DFT results

BeO (space group P63/m) (at 6 GPa) was studied in DFT (LDA), where its calculated min. direct gap equals 6.600 eV. When BeO (P63mc) at ambient pressure is measured, the band gap is 10.5 eV (300 K, average over anisotropy).

Pb₃ZnSTe₃ (space group R3m) was studied in DFT (r2SCAN), where its frequency of the lowest Γ-point optical mode (negative values denote imaginary frequencies) equals -35.19 cm⁻¹.

W₂RhCuAl₈ (space group P312) was studied in hybrid DFT (HSE06), where its calculated band-gap energy equals 0.00 eV.

Within PET-OMat-S (machine-learned potential), Sc₃ZrCu₂ (space group P4/mmm) is found to have an elastic modulus C44 of 51.78 GPa, an isotropic Poisson ratio (VRH) of 0.292, a polycrystalline longitudinal sound velocity of 5.034 km/s, a vt (polycrystal) of 2.728 km/s and an elastic-constant Debye temperature TD of 337.8 K.

Within DFT (r2SCAN), TlGaPAs (space group R3m) is found to have a cell volume per atom of 25.1 Å³ per atom.

Within DFT (r2SCAN), Hf₂CN (space group Pmmn) is found to have a density of 13.19 g/cm³, an average nearest-neighbour interatomic distance of 2.269 Å, a lattice constant a of 3.246 Å, a unit-cell parameter b of 4.571 Å, a lattice parameter c of 6.502 Å and an average distance from the Hf site to its 6 nearest neighbors of 2.294 Å.

Within DFT (PBEsol), InAlPAs (space group Pmm2) (constrained to the InGaPAs lattice) is found to have a calculated min. direct gap of 1.032 eV.

Within DFT (r2SCAN), Hg₃SSe₂ (space group Imm2) is found to have a calculated band-gap energy of 0.00 eV.

Within HSE12, Co3TlAl2 (space group P4/mmm) is found to have a calculated band-gap energy of 0.00 eV.

MgLa₂O₄ (space group Cmce) was studied in SevenNet-0 (machine-learned potential), where its ΔEf equals -3.20 eV atom⁻¹.

Within DFT (PBEsol), TiCo₇ (space group Fm-3m) (constrained to the TiRh₇ lattice) (remark: doubtful) is found to have a D(E) averaged from about 0.2 eV below to about 0.2 eV above EF of 1.295 states/eV per atom, a degree of spin polarisation around EF of -79.43 % and a largest local magnetic moment (spin contribution) of 2.002 Bohr magnetons.

IrPSe (space group Pmn2₁) was studied in PET-OMat-S+D3(BJ) (machine-learned potential), where its bulk modulus B equals 176 GPa.

Within DFT (r2SCAN), CoPt₃Al₄ (space group R3) is found to have a cell volume per atom of 13.9 Å³ per atom.

Within OFR2, NiSiGe (space group Pmn2₁) is found to have a D(E) averaged from about 0.2 eV below to about 0.2 eV above EF of 0.349 states/eV per atom.

ordered AlP₀.₅Sb₀.₅ (space group Pmn2₁) was studied in DFT (PBEsol), where its calculated band-gap energy equals 0.39 eV.

Within DFT (PBEsol), 2H delafossite AuAlO₂ is found to have an elastic modulus C33 of 508.2 GPa, an elastic modulus C44 of 34.84 GPa, an isotropic Poisson ratio (VRH) of 0.326, a polycrystalline longitudinal sound velocity of 5.529 km/s, a vt (polycrystal) of 2.811 km/s and an elastic-constant Debye temperature TD of 420.8 K.

Within DFT (r2SCAN), CaB2S4 (space group Cccm) is found to have an effective mass of electrons of 0.59 m_e.

MgHgSn2As4 (space group I-4) was studied in vdW-DF3-opt2, where its excess enthalpy over a mechanical mixture of I-42d HgSnAs₂ and I-42d MgSnAs₂ equals 2.531 meV atom⁻¹.

Within SevenNet-l3i5 (machine-learned potential), MgNbCuNi (space group F-43m) is found to have a ΔEf of -0.04 eV atom⁻¹.

Within DFT (PBEsol), ordered InAs₀.₂Sb₀.₈ (space group R3m) is found to have a cell volume per atom of 33.3 Å³ per atom.

CaSnF₆ (space group P312) was studied in DFT (LDA), where its cell volume per atom equals 14.3 Å³ per atom.

Within DFT (PBEsol), TiSb₂Rh₉ (space group P-3m1) is found to have a D(E) averaged from about 0.4 eV below to about 0.4 eV above EF of 0.752 states/eV per atom, a Voigt–Reuss–Hill shear modulus of 115.6 GPa, an E_VRH of 299.2 GPa, an elastic modulus C11 of 419.8 GPa, an elastic modulus C12 of 166.7 GPa and an elastic modulus C13 of 142.8 GPa.

ScZr₄TaSi₄ (space group P4/m) was studied in WC, where its D(E) averaged from about 0.2 eV below to about 0.2 eV above EF equals 0.806 states/eV per atom.

CdInPSe (space group R3m) (-3% uniaxial strain along [0001]) was studied in DFT (r2SCAN), where its strain energy Es equals 6.874 meV atom⁻¹ and its uniaxial stress (tension positive) equals -2.582 GPa.

A15 Cr₃Pt (space group Pm-3n) (P = 6 GPa) was studied in DFT (r2SCAN), where its D(E) averaged from about 0.2 eV below to about 0.2 eV above EF equals 1.404 states/eV per atom.

InGaAl₂P₄ (space group Amm2) was studied in PET-OMat-S (machine-learned potential), where its ΔEf equals -0.46 eV atom⁻¹.

InAl₂GaAs₂Sb₂ (space group Pm) was studied in DFT (r2SCAN), where its ΔEf equals -0.35 eV atom⁻¹.

Zr2VFe3 (space group R-3m) was studied in MACE-MPA-0 (machine-learned potential), where its frequency of the lowest Γ-point optical mode (negative values denote imaginary frequencies) equals 133.6 cm⁻¹.

Within DFT (PBEsol), Mo3Cr (space group Immm) is found to have a cell volume per atom of 14.4 Å³ per atom.

BeAgVO₄ (space group I-4) was studied in hybrid DFT (HSE06), where its calculated band-gap energy equals 3.87 eV.

NbPt (space group Pmma) was studied in PET-OMat-S (machine-learned potential), where its cell volume per atom equals 16.6 Å³ per atom.

Ta₂WCu (space group Fm-3m) was studied in AM05 (remark: without LO-TO splitting), where its highest-frequency Γ mode without LO–TO splitting equals 188 cm⁻¹.